| crystal | symmetry | system | theory | remark | result |
|---|---|---|---|---|---|
| SiH$_{3}$/Si-terminated NiSi$_{2}$(111) with an Cl precoverage of 9.5 nm⁻² | - | surface cell area 1.15 nm² | rev-vdW-DF2 | the surface itself rearranges; the layer rearranges into a higher form than its reference, and a lower one may exist | net charge of the adsorbed species by Bader analysis 0.26 e; ΔΦ (after minus before adsorption) -0.21 eV; highest harmonic vibrational frequency of the adsorbate 2236 cm-1 |
| cubic red copper oxide | Pn$\bar{3}$m, #224 | N$_\text{O}$-Zn$_\text{Cu}$, charge 0, C3v symmetry, local vibrational mode: the 2nd highest of 2, 2-fold degenerate | PBEsol at r2SCAN's lattice | its lab check passed, but had no case like this | ω$_{harm}$ 684 cm-1 |